Simulation summary

When Rb8SeS3 (space group Pm-3m) is calculated with PET-MAD-S 1.6+D3(BJ) (machine-learned potential), the modulus of rigidity (Hill average) is 7.43 GPa, the E$_{Hill}$ is 19.60 GPa, the highest phonon frequency at q = 0 for the cell used in the calculation is 180.5 cm⁻¹, the mixing enthalpy with respect to Fm$\bar{3}$m Rb$_{2}$Se and Fm$\bar{3}$m Rb$_{2}$S is 2.199 meV per atom, the VRH Poisson's ratio is 0.319 and the v$_{L}$ (polycrystal) is 3.026 km/s.

We ran HSE06@PBE on a (110) thin film of mercuric telluride (HgTe) (thickness ≈ 7 Å, S substituted for the outermost Te) and found that its valence band maximum below the vacuum level is 6.0 eV.